Task: estimate the RPBE//rev-vdW-DF2 result for the reaction CoCp(CO)2* → Co(CO)2* + (Cp)* on Si-terminated CoSi2(111) precovered with 2.0 (Cp) per nm² (1.49 nm² cell) (remark: the layer rearranges into a higher form than its reference, and a lower one may exist; the search may have missed a lower arrangement of the layer; DFT didn't follow the whole path; the reactant is unbound in this method, so this means little).
Answer: transition-state energy relative to the adsorbed reactant 1.13 eV

Q: What does r2SCAN+rVV10 give for W(NtBu)2(NMe2)2 adsorbed on bare GaAs(110) (coverage 0.55 per nm², intact)?
A: The total Bader charge summed over the adsorbate atoms, net of nuclear charge is 0.08 e and the VL shift upon adsorption is -1.00 eV.

Task: estimate the r2SCAN-D4/SMD//B3LYP-D4 with no outer waters result for the aqueous conversion of [Ba(C2H7O7P2)(H2O)6]⁺ (dodecahedral, singlet, ligand bound by 2 phosphoryl O, protonated at alcohol O and phosphoryl O ×3) to [Ba(C2H7O7P2)(H2O)5]⁺ (dodecahedral, singlet, ligand bound by 1 alcohol OH and 2 phosphoryl O, protonated at coordinated alcohol O and phosphoryl O ×3) (balanced by liquid water; ligand, in any protonation state: 1-hydroxyethane-1,1-diphosphonate) (remark: not checked against measurements).
Answer: standard-state Gibbs free energy change (25 °C) 4.1 kJ mol⁻¹

Task: estimate the DFT-PBEsol result for the band of the umbrella of CH3 bonded to O (one mode per cell) at the reacting site after the step O-H* + SiMe3(OMe) → O-SiMe2(OMe)* + CH4 on α-cristobalite SiO2(101) with a single-silanol density of 4.9 nm⁻² (1.6 nm² cell) (remark: such values missed their lab check in r2SCAN+rVV10; the product may have lower forms).
Answer: ω_harm 1407 cm⁻¹

Q: What does RPBE on r2SCAN+rVV10 geometries give for a polar Pca2_1 Hf0.5Zr0.5O2(001) slab between the (110) faces of two molybdenum electrodes shorted together (8 cation planes thick, ordered alloy, bcc Mo strained to fit the film, abrupt single-domain model, polarization counted from cubic fluorite, with Ta in place of the metal of the electrode's first plane at its top interface, polarized toward the top interface) (remark: the same calculation in HSE06 missed its lab check)?
A: The electron Schottky barrier height with polarization pointing away from the interface is 1.38 eV, the n-type SBH (polarization into the interface) is 1.07 eV, the Φp (P pointing away from the interface) is 2.78 eV and the p-type Schottky barrier with polarisation pointing towards the interface is 3.09 eV.

Q: What does TASK give for interstitial O near SiO2 on polar GaN faces (0.2 Å into the GaN from interface 1, the Ga face, (0001), of GaN against SiO2, bonded to 4 Ga at charge +2, bonded to 3 Ga at charge -2) (remark: one site in one model; includes a wider rearrangement of the stack; the defect moves or rebonds away from this site; its depth differs with its charge; the same calculation in HSE06 missed its lab check)?
A: The effective U for charge state +1 is 0.11 eV.

Q: What does r2SCAN on HSE06 geometries give for the complex formed by La on the Zr site and an O-site vacancy in zircon (ZrSiO4) (charge +2, spin 1/2, about C1 symmetry, nucleus: O with 1 Si at 1.65 Å and 2 Zr at 2.12 to 2.88 Å, with the most spin) (remark: the defect's images may have set the spin's place)?
A: The ¹⁷O nuclear quadrupole coupling e²Qq/h is -8.06 MHz and the N↑ − N↓ in the atom's Voronoi cell is 0.508 electrons.

Task: estimate the DFT (LDA) result for polar Pca2₁ Hf0.5Zr0.5O2 with cation-site fractions of 3.12% Al and 3.12% P (stress-free, one quasi-random Hf15Zr15AlPO64 cell) (remark: not checked against measurements; uncertain, as one strain is very soft).
Answer: polycrystalline bulk modulus in the Hill approximation 215 GPa and Hill average of the shear modulus, μH 96 GPa

Task: estimate the r2SCAN+rVV10 result for the reaction In-O + HCl → In-Cl + H-O of one molecule with one In-O bond in InGaZnO4 with an amorphous structure (at one 2.12 Å bond picked for a low transition state, with the attacked In bonded to 6 O, and the leaving O to 1 Zn and 2 In at angles of 116° and 138° to the bond, in the product) (remark: a learned potential made the glass; other bonds change too; the molecule falls apart with no barrier).
Answer: q_Bader(attacked In) 1.92 e, net Bader charge on the departing O -1.27 e, net atomic charge of the molecule's Cl from Bader analysis -0.65 e and QTAIM charge of the transferred H atom 0.60 e

Q: What does HSE06-D3(BJ)//r2SCAN+rVV10 with a ωB97M-V cluster correction give for the etch step (*Ge)(*Si)(*SiH)GeF + HF(g) + H2O(g) → (*Ge)(*Si)GeF2 + *SiH2 + H2O(g) (HF breaking the Ge-Si dimer bond, with H2O as the proton's relay) on Si0.5Ge0.5(100)-(2×1):H (one H per dimer atom) (at the Ge that starts bonded to F at 1.77, Si at 2.40, Si at 2.46 and Ge at 2.44 Å, whose 2.46 Å bond breaks, 1.22 nm² cell) (remark: not checked against measurements; one random arrangement of the alloy)?
A: The combined adsorption energy E_ads of both molecules in the pre-reaction complex (negative if favourable) is -0.89 eV, the reaction energy from separated reactants to separated products is -0.77 eV, the relative energy of the adsorbed product state (separated reactants = 0) is -1.05 eV and the energy required to desorb the volatile reaction product is 0.28 eV.

Task: estimate the rev-vdW-DF2 result for an ordered monolayer of the phosphonic acid C18H39O3P (R-PO(OH)2 → RPO3H* + H*, R = octadecyl, H* on a surface anion) on uncoated rutile-phase TiO2(110) (3.49 molecules per nm², 2 per cell) (remark: this kind of calculation missed its lab check; sensitive to the slab's thickness; such tilts were far too large; protons moved, so the layer isn't quite the equation's product).
Answer: average tail tilt angle from the surface normal 52 deg

Q: What does DFT-r2SCAN give for a freestanding nanowire (growth direction [111], diameter 0.42 nm) of cubic intermetallic Mo3Al (Pm-3n, cubic) (8 atoms per repeat, as Al2Mo6) (remark: partly reconstructed from the ideal cut; magnetic here, unlike the bulk, perhaps spuriously)?
A: The average bond length change upon relaxation from the ideal cut is -3.4 %.

Q: What does RPBE//rev-vdW-DF2 give for the reaction H2* → 2 H* on Al-terminated RuAl(100) precovered with 5.6 I per nm² (1.07 nm² cell) (remark: a stray imaginary mode, so a lower structure may lie near)?
A: The transition-state energy relative to the adsorbed reactant is 1.10 eV.

Task: estimate the DFT-HSE06 result for a Si dangling bond (backed by two Si and one Ge) with added NH2 near the interface of HfO2/SiO2 on Si0.75Ge0.25(001) strained to Si (0.5 Å into the Si0.75Ge0.25 from interface 1, the upper (001) face of Si0.75Ge0.25 against SiO2) (remark: one site in one model; the site was built around H, so may be tight; a lower structure may be missing; its depth differs with its charge; not checked against measurements).
Answer: ΔE_pass vs. N2 and H2 molecules, Fermi level at the Si0.75Ge0.25 midgap (exothermic < 0) -2.40 eV and passivation reaction energy (negative if exothermic) from NH3, releasing 1/2 H2, Fermi level at mid-gap of Si0.75Ge0.25 -1.29 eV

Task: estimate the DFT-HSE06 result for S on Ge's site next to Sn on Ge's site in diamond-cubic Ge (Fd-3m) (net spin 1 μB at charge +1 and 0 μB at charge 0) (remark: it has rearranged away from the named sites).
Answer: offset ΔQ of the potential energy curve minima for charge states +1 and 0 8.61 amu^½ Å and largest atom displacement on changing charge state, +1/0 1.17 angstrom

Task: estimate the transition-state theory with Eckart tunneling on PW6B95-D3(BJ)//ωB97X-D3(BJ) result for the gas-phase reaction Ti(N(CH3)2)4 + SiH3NHSiH3 → Ti(N(SiH3)2)(N(CH3)2)3 + HN(CH3)2 (second reactant: a molecular model of an imide bridge; surface modeled: silicon nitride) (remark: not checked against measurements; one step's saddle wasn't found in DFT).
Answer: log10 k at 100 °C (high-pressure limit, k in cm³ molecule⁻¹ s⁻¹) -21.3, log10 k at 200 °C (high-pressure limit, k in cm³ molecule⁻¹ s⁻¹) -20.2, log10 k at 300 °C (high-pressure limit, k in cm³ molecule⁻¹ s⁻¹) -19.4 and log10 k at 400 °C (high-pressure limit, k in cm³ molecule⁻¹ s⁻¹) -18.8

Q: What does HSE06 ΔSCF on r2SCAN+rVV10 geometries give for a C atom (in C4H9O; bonded to O and 3 C) of the adsorbed product of the step OH* + tBuOH → OtBu* + H2O on hydroxylated wurtzite ZnO(0001), with 5.6 bridging OH per nm² (coverage 0.92 per nm²) (remark: not checked against measurements; the slab has an unscreened polarization field; the product may have lower forms)?
A: The core-level C 1s binding-energy shift (relative to C bonded to O and 3 C in gaseous tBuOH) is -2.20 eV.

Task: estimate the ωB97M-V/C-PCM//B3LYP-D4 result for the aqueous cleavage of the Si-N bond of SiF2-NH in the ring SiF2NH(SiH2NH) (a cluster model of silicon nitride) by HF (3 further explicit waters, etchant at 1 mol/L, associative path) (remark: this method missed its lab check).
Answer: free energy of the pre-reaction complex with respect to the isolated reactants at 25 °C 34.2 kJ mol⁻¹, G(TS1) − G(separated reactants) for Si–F bond formation with H transfer at 25 °C 37.2 kJ mol⁻¹, ΔG(INT1, adduct) at 25 °C relative to separated reactants 30.0 kJ mol⁻¹, ΔG(separated reactants → adduct Int2) at 25 °C -73.3 kJ mol⁻¹ and Gibbs energy ΔG of the post-reactive complex relative to the reactants at infinite separation (25 °C) -134.8 kJ mol⁻¹

Task: estimate the r2SCAN-D4/SMD//B3LYP-D4 result for hydrolytic Si–O scission aided by NH3(aq) in the Si(OSiH3)(CH3)2-OSiH3 cluster representing a low-k SiCOH dielectric (3 further explicit waters, etchant at 1 mol/L, associative path) (remark: this method missed its lab check).
Answer: ΔG‡(25 °C, largest rise from reactants or any earlier minimum) 81.1 kJ mol⁻¹ and log10 k (Eyring, per bond, k in s⁻¹, 25 °C, 1 M etchant) -1.4

Q: What does DFT-PBEsol give for F diffusion along the [1-210] symmetric tilt boundary with a (10-12) boundary plane in hcp Ru (remark: the same calculation in r2SCAN missed its lab check)?
A: The segregation energy from the Ru lattice interior, most stable bulk site as reference (negative = stable segregation) is -1.17 eV.

Q: What does HSE06 on r2SCAN geometries give for a Zn atom (bonded to 4 O at 1.98 to 2.03 Å) in amorphous mixed oxide of indium, gallium and zinc in the atomic proportions 2:3:1 (defect-free, quenched sample 5) (remark: such values missed their lab check; a learned potential made the glass; the sign means little, as η is near 1)?
A: The ⁶⁷Zn C_Q is 13.8 MHz.

Q: What does r2SCAN+rVV10 give for the reaction Li* + F* + H2O(g) → Li vacancy + Li(OH)(g) + HF(g) at a top Li atom (originally bonded to 5 F) on LiF surface with (100) orientation (1.18 nm² cell) (remark: this method missed its lab check on which materials etch)?
A: The energy change of the overall reaction per etched atom is 4.95 eV.

Task: estimate the r2SCAN on HSE06 geometries result for the complex formed by Ca on the Hf site and Nb on the Hf site in monoclinic hafnium oxide (charge 0, spin 1/2, about C1 symmetry, nucleus: O with 3 Hf at 2.04 to 2.19 Å, 2.79 Å from the atom with the most spin) (remark: this charge is never the stable one).
Answer: N↑ − N↓ in the atom's Voronoi cell 0.053 electrons

Task: estimate the HSE06 on r2SCAN geometries result for a Ga atom (bonded to 5 O; 3.97 Å from the defect) at interstitial H (charge -1; as H on metal; nearest metals Ga at 1.5 Å, Ga at 2.6 Å, Ga at 3.4 Å, Ga at 3.4 Å and Ga at 3.5 Å) in glassy Ga2O3 (remark: such values missed their lab check; a learned potential made the glass; usually not the lowest form at this charge; the sign means little, as η is near 1).
Answer: ⁷¹Ga quadrupole coupling constant (C_Q) -6.9 MHz